DFT results

Crystal; Space group; System; Method; Remark; Result; experiment
Fe4TeS7; R3, No. 146; -; PBEsol; doubtful: the gap is so narrow that the bands may be crossed or inverted; computed E_g 0.13 eV; -
TaNbCo6; P-6m2, No. 187; -; PBEsol; -; density of electronic states g(E) within roughly 0.4 eV on either side of the Fermi level 1.080 states/eV per atom; -
BVCGe; R3m, No. 160; -; LDA; doubtful: it includes the strain energy of another functional's geometry; enthalpy of formation 0.16 eV per atom; -
hcp silver(0001) surface; -; 7.3-Å-thick slab; WC; -; electron work function 4.71 eV; Ag (Fm-3m): work function 4.7 eV (photoelectric)